First-principles data

compound	space group	case	functional	remark	result
α-Ti	P63/mmc	(0001) surface, 4.6 Å film	DFT (PBE)	-	density of states within about 0.2 eV of the Fermi level 2.068 states/eV per atom
Ti2CN	No. 123	-	DFT (PBE)	-	density of states within about 0.2 eV of the Fermi level 0.322 states/eV per atom; mean Fermi velocity 5.906 10⁵ m/s
Nb	Im-3m	(111) surface, 7.5 Å film	DFT-LDA	-	density of states within about 0.2 eV of the Fermi level 1.069 states/eV per atom
(101)-oriented θ-CuAl2 surface	-	slab thickness = 9.5 Å	DFT (PBE)	-	density of states within about 0.2 eV of the Fermi level 0.403 states/eV per atom
CrB4	No. 71	-	BLYP	-	density of states within about 0.2 eV of the Fermi level 0.104 states/eV per atom
ZrGa3	I4/mmm	(100) surface, 3.9 Å film	DFT-LDA	doubtful	density of states within about 0.2 eV of the Fermi level 0.596 states/eV per atom
NbSe2	P63/mmc	sheet, 1 layer	PBE+D3(BJ)	-	density of states within about 0.2 eV of the Fermi level 0.886 states/eV per atom
(001)-oriented Fe surface	No. 225	slab thickness = 9.1 Å	DFT (PBEsol)	doubtful	density of states within about 0.2 eV of the Fermi level 1.063 states/eV per atom; spin polarisation near the Fermi level -6.56 %; largest spin moment on one atom 2.559 μB
(010)-oriented AuIn2Sb3 surface	No. 44	slab thickness = 7.0 Å	DFT (PBE)	-	density of states within about 0.2 eV of the Fermi level 1.035 states/eV per atom
(0001)-oriented D019 Co3Nb surface	-	slab thickness = 4.1 Å	DFT (PBE)	-	density of states within about 0.2 eV of the Fermi level 1.964 states/eV per atom
(110)-oriented ordered Hf0.5Zr0.5C surface	No. 123	slab thickness = 4.7 Å	DFT (PBEsol)	doubtful	density of states within about 0.2 eV of the Fermi level 0.081 states/eV per atom
NiCoFe	-	slab model of the (100) surface, ~12 Å slab cut parallel to the {0001} planes of the hexagonal parent structure	DFT (r2SCAN)	-	density of states within about 0.2 eV of the Fermi level 0.843 states/eV per atom; spin polarisation near the Fermi level -67.84 %; largest spin moment on one atom 2.676 μB